First-principles data

With r²SCAN+rVV10, we obtain for Cl8 Na1 Pu3 (R-3m) a DOS at EF with SOC of 0.93 per eV per atom.
Calculations on Al20 Th1 V2 (Fd-3m) with r2SCAN meta-GGA yield a DOS at EF with SOC of 0.34 per eV per atom.